Simulation summary

a 6-atom Mg cluster on β-Si3N4(10-10) with 4.5 NH2 and 4.5 NH per nm², lowest form found, unreacted with the surface | PBEsol (remark: the same calculation in r2SCAN+rVV10 missed its lab check) | binding energy per atom against isolated adatoms (positive if bound) 0.57 eV | energy to detach one atom as an isolated adatom 0.59 eV | energy per atom relative to the bulk metal 0.89 eV | binding energy per atom against free atoms (positive if bound) 0.82 eV | energy to split into adsorbed clusters of 4 and 2 atoms 0.92 eV | energy to split into adsorbed clusters of 3 and 3 atoms 1.13 eV
supported Ru_3 cluster on the θ-TaN(0001) surface with a complete NH layer in the next N positions, lowest-energy isomer identified, without surface reaction | RPBE (remark: the same calculation in r2SCAN+rVV10 missed its lab check; the intact adatom is only metastable; rests on an intact structure that is metastable against reacting with the surface; an idealized termination) | binding energy per atom against isolated adatoms (positive if bound) 0.94 eV | energy to detach one atom as an isolated adatom 1.66 eV
2-atom indium cluster supported on monolayer SnS2 in the 1T phase, lowest-energy isomer identified, without surface reaction | HSE06+D3(BJ)//r2SCAN+rVV10 (remark: the same calculation in r2SCAN+rVV10 missed its lab check; the program warned about an electronic state) | binding energy per atom against isolated adatoms (positive if bound) -0.12 eV | energy to detach one atom as an isolated adatom -0.24 eV | binding energy per atom against free atoms (positive if bound) 2.22 eV
3-atom Sb cluster on TiN(111) capped by 1 ML F occupying the N sites of the following layer, lowest-energy isomer identified, without surface reaction | r2SCAN+rVV10 (remark: this method missed its lab check; rests on an intact structure that is metastable against reacting with the surface; an idealized termination) | binding energy per atom against isolated adatoms (positive if bound) 1.72 eV | energy to detach one atom as an isolated adatom 2.36 eV
cluster of 4 indium atoms on hydroxylated monoclinic HfO2(-111) with terminal and bridging OH densities of 2.3 and 2.3 per nm², lowest-energy isomer identified, without surface reaction | r2SCAN+rVV10 (remark: this method missed its lab check) | binding energy per atom against isolated adatoms (positive if bound) 0.25 eV | energy to detach one atom as an isolated adatom 0.36 eV | binding energy per atom against free atoms (positive if bound) 1.86 eV | energy to split into adsorbed clusters of 2 and 2 atoms 0.52 eV
Pt2/H-Si(111), with one H on every top Si atom, lowest-energy structure found, surface reactions included | HSE06+D3(BJ)//r2SCAN+rVV10 (remark: the same calculation in r2SCAN+rVV10 missed its lab check; it reacts with the surface, and a lower structure may well be missing) | binding energy per atom against isolated adatoms (positive if bound) 0.14 eV
Mg6 supported on trimethylsilylated α-cristobalite SiO2(101) with OSiMe3 and OH surface densities of 2.4 and 2.4 nm⁻², respectively, lowest-energy isomer identified, without surface reaction | r2SCAN+rVV10 (remark: this method missed its lab check; an atom lies within the surface; may include a change of the surface itself; includes the cost of raising sunken adatoms to the surface; rests on an intact structure that is metastable against reacting with the surface) | binding energy per atom against isolated adatoms (positive if bound) 0.45 eV | energy to detach one atom as an isolated adatom 0.70 eV
a 4-atom Ni cluster on bare CoSi2(111), ending in a Si-Co-Si trilayer, lowest form found, unreacted with the surface | r2SCAN+rVV10 (remark: this method missed its lab check; the flat form isn't level) | binding energy per atom against isolated adatoms (positive if bound) -0.47 eV | energy to detach one atom as an isolated adatom -0.09 eV | energy per atom relative to the bulk metal -0.43 eV | binding energy per atom against free atoms (positive if bound) 5.28 eV | energy to split into adsorbed clusters of 2 and 2 atoms 1.69 eV